Simulation summary

At the HSE06 on r2SCAN geometries level, an In atom (neighbours O at 2.06, 2.08, 2.15 and 2.27 Å; nearest metal Ga at 3.08 Å; 1.99 Å from the defect) with the most spin in its sphere at an O vacancy (charge +1; the missing O was bonded to 2 In, 1 Ga and 1 Zn; nearest metals In at 2.0 Å, Zn at 2.2 Å, Ga at 2.3 Å, In at 2.8 Å and Zn at 3.2 Å) in InGaZnO4 with an amorphous structure (remark: not checked against measurements; a learned potential made the glass; it may ionize in a larger cell; this method's Ga and In couplings were 30 to 70% too small in two measured radicals; the isotropic part lacks core polarization; this form is never the stable one in HSE06) shows an isotropic hyperfine interaction with the indium-115 nucleus of 3344 MHz, a ¹¹⁵In hyperfine coupling tensor principal component (smallest in magnitude) of 3268 MHz, a ¹¹⁵In HFCC (intermediate-magnitude principal component) of 3272 MHz and a principal value of A(¹¹⁵In) with the largest magnitude of 3493 MHz. According to transition-state theory on rev-vdW-DF2//r2SCAN+rVV10, the reaction [C6H5O3P]H* + MoCl5 → [C6H5O3P]MoCl4* + HCl at a full inhibitor layer of phenylphosphonic acid (bound by PhPO3H2 + OH* → PC6H6O3* + H2O; 3.4 per nm²) on a-SiO2 (4.1 OH/nm²) (1.45 nm² cell, gas at 10 Pa) (remark: not checked against measurements; from a constrained structure, not a true saddle; one patch of a glass that a learned potential made; the products lie above the transition state; the slab has a lower form; with estimated vibrations) has an Arrhenius activation energy of the reaction from the adsorbed state at 400 °C of 0.54 eV, a log k (base 10, k in s⁻¹) for the surface reaction from the adsorbed state at 400 °C of 8.1 and a log10 of the reactive sticking coefficient at 400 °C of -8.3.